DFT results

## substitutional Mg on an Ga site with added H near the amorphous HfO2/amorphous InGaZnO4 interface, 3.1 Å into the amorphous InGaZnO4 from interface 1
HISS results
remark: one site in one model; its depth differs with its charge; not checked against measurements
reaction energy for defect passivation using H2 molecules as source or sink of atoms, Fermi level at the middle of the amorphous InGaZnO4 band gap (exothermic negative): -2.72 eV

## near-interface V_S–H defect in an a-HfO2/ML MoS2 stack, 1.5 Å into the monolayer MoS2 from interface 1
HISS results
remark: one site in one model; the passivant doesn't stay bonded at the defect; a broken-symmetry spin state; its depth differs with its charge; not checked against measurements
passivation reaction energy (negative if exothermic) exchanging atoms with H2 molecules at a Fermi level at mid-gap of monolayer MoS2: -1.77 eV

## (V_As + 2H) defect near the Al2O3/In0.5Ga0.5As(001) interface with cation termination of the In0.5Ga0.5As, 2.0 Å into the In0.5Ga0.5As from interface 1, the upper cation-terminated (001) face of In0.5Ga0.5As against Al2O3
DFT-HSE06 results
remark: one site in one model; includes a wider rearrangement of the stack; not checked against measurements
ΔE_rxn for passivation at E_F = (E_C + E_V)/2 of In0.5Ga0.5As (molecular H2 reservoir, negative = exothermic): 0.11 eV

## nitrogen dangling bond with three Ga neighbours plus an added H atom, near the interface of a Si3N4 on GaN(1-100) stack, 0.8 Å into the GaN from interface 1
HISS results
remark: one site in one model; a lower structure may be missing; not checked against measurements
ΔE_rxn for passivation at E_F = (E_C + E_V)/2 of GaN (molecular H2 reservoir, negative = exothermic): -2.57 eV

## an N dangling bond (backed by two Si and one Ga) with added H near the interface of Si3N4 on the polar faces of Al0.25Ga0.75N, 1.4 Å into the amorphous Si3N4 from interface 1, the metal face, (0001), of Al0.25Ga0.75N against Si3N4
HISS results
remark: one site in one model; a lower structure may be missing; not checked against measurements
ΔE_rxn for passivation at E_F = (E_C + E_V)/2 of Al0.25Ga0.75N (molecular H2 reservoir, negative = exothermic): -1.49 eV

## C on Si's site with added H near the interface of SiO2 on Si(001) (model 3), 3.6 Å into the Si from interface 1
DFT-r2SCAN results
remark: one site in one model; not checked against measurements
passivation energy relative to H2 molecules (negative if exothermic) with the Fermi level at Si midgap: 0.21 eV

## Ge on Ga's site with added H near the interface of SiO2 on the polar faces of GaN, 3.2 Å into the GaN from interface 1, the Ga face, (0001), of GaN against SiO2
DFT-r2SCAN results
remark: one site in one model; not checked against measurements
ΔE_rxn for passivation at E_F = (E_C + E_V)/2 of GaN (molecular H2 reservoir, negative = exothermic): 0.91 eV

## Se vacancy plus one H atom near the interface of amorphous Al2O3 on monolayer WSe2, 1.6 Å into the monolayer WSe2 from interface 1
HSE06+D3(BJ) results
remark: one site in one model; includes a wider rearrangement of the stack; the passivant doesn't stay bonded at the defect; the defect moves or rebonds away from this site; its depth differs with its charge; not checked against measurements
passivation reaction energy (negative if exothermic) exchanging atoms with H2 molecules at a Fermi level at mid-gap of monolayer WSe2: -0.60 eV

## V_O + 2 H near the a-HfO2/a-InGa3Zn2O8 interface, 0.7 Å into the amorphous InGa3Zn2O8 from interface 1
DFT-HSE06 results
remark: one site in one model; a nearby site is lower; a lower state of another sort isn't counted; a lower structure may be missing; the passivant doesn't stay bonded at the defect; includes a wider rearrangement of the stack; not checked against measurements
reaction energy for defect passivation using H2 molecules as source or sink of atoms, Fermi level at the middle of the amorphous InGa3Zn2O8 band gap (exothermic negative): -3.98 eV

## an N vacancy with added 2 H near the interface of pseudomorphic Al0.25Ga0.75N on GaN(0001), 1.0 Å into the Al0.25Ga0.75N from interface 1, the Ga face, (0001), of GaN against Al0.25Ga0.75N
HISS results
remark: one site in one model; not checked against measurements
ΔE_rxn for passivation at E_F = (E_C + E_V)/2 of GaN (molecular H2 reservoir, negative = exothermic): 0.21 eV

## O vacancy with 2 H atoms added near the interface between amorphous HfO2 and monolayer WS2, 1.1 Å into the amorphous HfO2 from interface 1
HISS results
remark: one site in one model; the defect moves or rebonds away from this site; a lower structure may be missing; the passivant doesn't stay bonded at the defect; not checked against measurements
passivation reaction energy (negative if exothermic) exchanging atoms with H2 molecules at a Fermi level at mid-gap of monolayer WS2: -1.24 eV

## C vacancy with added H near the interface of nitrided SiO2 on the polar faces of 4H-SiC, 3.8 Å into the 4H-SiC from interface 1, the Si face, (0001), of 4H-SiC against nitrided SiO2
DFT-HSE06 results
remark: one site in one model; not checked against measurements
passivation energy (negative if exothermic) relative to molecular H2, for E_F at the 4H-SiC mid-gap: -0.29 eV

## trivalent germanium center (three Ge-Ge back bonds) plus added hydrogen near the (001) Ge/GeO2 boundary, 1.5 Å into the Ge from interface 2
HISS results
remark: one site in one model; a lower structure may be missing; not checked against measurements
passivation energy relative to H2 molecules (negative if exothermic) with the Fermi level at Ge midgap: -0.73 eV